With r2SCAN+U, we obtain for CuPdO2 in Pmna an average Bader volume of Cu of 10.2 Å³, an average Bader volume of Pd of 15.6 Å³ and an average Bader volume of O of 10.3 Å³.